First-principles data

Ni$_7$Sc (space group P-6m2, hexagonal)
functional: r2SCAN meta-GGA
field gradient Vzz (Sc): -0.83 ×10²¹ V/m²
field gradient's asymmetry (Sc): 0.00
quadrupole coupling size (Sc): 4.40 MHz
highest NQR line (Sc): 0.942 MHz

CrSI (space group Pmmn, orthorhombic)
functional: r2SCAN+rVV10
field gradient Vzz (Cr): -0.86 ×10²¹ V/m²
field gradient's asymmetry (Cr): 0.52
quadrupole coupling size (Cr): 3.13 MHz
highest NQR line (Cr): 1.63 MHz
field gradient Vzz (S): -1.86 ×10²¹ V/m²
field gradient's asymmetry (S): 0.58

Na$_3$GaS$_3$O$_{12}$ (space group R-3, rhombohedral)
functional: r2SCAN meta-GGA
field gradient Vzz (Na): 0.71 ×10²¹ V/m²
field gradient's asymmetry (Na): 0.44
quadrupole coupling size (Na): 1.78 MHz
highest NQR line (Na): 0.919 MHz
field gradient Vzz (S): -3.19 ×10²¹ V/m²
field gradient's asymmetry (S): 0.96

Sn$_2$Rh$_3$Ca (space group P6/mmm, hexagonal)
functional: r2SCAN meta-GGA
field gradient Vzz (Ca): 0.74 ×10²¹ V/m²
field gradient's asymmetry (Ca): 0.00
quadrupole coupling size (Ca): 0.732 MHz
highest NQR line (Ca): 0.157 MHz
field gradient Vzz (Rh): 5.59 ×10²¹ V/m²
field gradient's asymmetry (Rh): 0.15

Cu$_2$ScGe$_2$ (space group I4/mmm, tetragonal)
functional: r2SCAN meta-GGA
field gradient Vzz (Sc): 0.93 ×10²¹ V/m²
field gradient's asymmetry (Sc): 0.00
quadrupole coupling size (Sc): 4.95 MHz
highest NQR line (Sc): 1.06 MHz
field gradient Vzz (Cu): -0.30 ×10²¹ V/m²
field gradient's asymmetry (Cu): 0.00

Fe$_2$ScP$_2$ (space group I4/mmm, tetragonal)
functional: r2SCAN meta-GGA
field gradient Vzz (P): 4.41 ×10²¹ V/m²
field gradient's asymmetry (P): 0.00

AuYSrTe$_3$ (space group Cmcm, orthorhombic)
functional: r2SCAN+rVV10
field gradient Vzz (Sr): -1.92 ×10²¹ V/m²
field gradient's asymmetry (Sr): 0.02
quadrupole coupling size (Sr): 14.1 MHz
highest NQR line (Sr): 2.35 MHz
field gradient Vzz (Y): 2.34 ×10²¹ V/m²
field gradient's asymmetry (Y): 0.98

HoSeO$_3$F (space group P2$_1$/c, monoclinic)
functional: r2SCAN meta-GGA
field gradient Vzz (Se): -36.3 ×10²¹ V/m²
field gradient's asymmetry (Se): 0.20
field gradient Vzz (F): 3.44 ×10²¹ V/m²
field gradient's asymmetry (F): 0.58

Sr2SnSbSe5 (space group Cmc21)
functional: r2SCAN+rVV10
field gradient Vzz (Sn): -8.90 ×10²¹ V/m²
field gradient's asymmetry (Sn): 0.71
field gradient Vzz (Sb): 14.0 ×10²¹ V/m²
field gradient's asymmetry (Sb): 0.49
quadrupole coupling size (Sb): 184 MHz
highest NQR line (Sb): 52.9 MHz

Au$_2$CoLa$_7$ (space group C2/c, monoclinic)
functional: r2SCAN meta-GGA
field gradient Vzz (Co): 10.4 ×10²¹ V/m²
field gradient's asymmetry (Co): 0.27
quadrupole coupling size (Co): 105 MHz
highest NQR line (Co): 22.4 MHz

C$_9$H$_6$N$_2$O$_2$S (space group P-1, triclinic)
functional: r2SCAN+rVV10
field gradient Vzz (S): -18.9 ×10²¹ V/m²
field gradient's asymmetry (S): 0.95
quadrupole coupling size (S): 31.7 MHz
highest NQR line (S): 18.1 MHz

W$_2$AlKO$_8$ (space group P-3m1, trigonal)
functional: r2SCAN meta-GGA
field gradient Vzz (K): -2.61 ×10²¹ V/m²
field gradient's asymmetry (K): 0.00
quadrupole coupling size (K): 3.80 MHz
highest NQR line (K): 1.90 MHz
field gradient Vzz (Al): -0.094 ×10²¹ V/m²
field gradient's asymmetry (Al): 0.00

Ru$_2$FeBa$_3$O$_9$ (space group P6$_3$mc, hexagonal)
functional: r2SCAN+U
field gradient Vzz (Fe): -0.48 ×10²¹ V/m²
field gradient's asymmetry (Fe): 0.00

Fr2Cu2VTe4 (space group C222)
functional: r2SCAN+rVV10
field gradient Vzz (Te): 10.9 ×10²¹ V/m²
field gradient's asymmetry (Te): 0.48

InY$_4$Se$_3$ (space group Cmmm, orthorhombic)
functional: r2SCAN+rVV10
field gradient Vzz (In): 12.8 ×10²¹ V/m²
field gradient's asymmetry (In): 0.11
quadrupole coupling size (In): 238 MHz
highest NQR line (In): 39.7 MHz

IrRb$_2$F$_6$ (space group P-3m1, trigonal)
functional: r2SCAN meta-GGA
field gradient Vzz (Rb): 0.36 ×10²¹ V/m²
field gradient's asymmetry (Rb): 0.00
quadrupole coupling size (Rb): 1.15 MHz
highest NQR line (Rb): 0.575 MHz
field gradient Vzz (F): 16.6 ×10²¹ V/m²
field gradient's asymmetry (F): 0.20